At the binary-encounter-Bethe (BEB) theory on G0W0 levels//ωB97X-D3(BJ) level, gaseous Ta(NtBu)(NMe2) (name: (tert-butylimido)(dimethylamido)tantalum) (remark: not checked against measurements) shows a total electron impact ionisation cross-section at 50 eV of 28.5 Å², a total electron impact ionisation cross-section at 70 eV of 29.5 Å², a total electron impact ionisation cross-section at 100 eV of 28.2 Å², a total electron impact ionisation cross-section at 200 eV of 22.0 Å², a total electron impact ionisation cross-section at 500 eV of 12.7 Å² and a total electron impact ionisation cross-section at 1000 eV of 7.68 Å².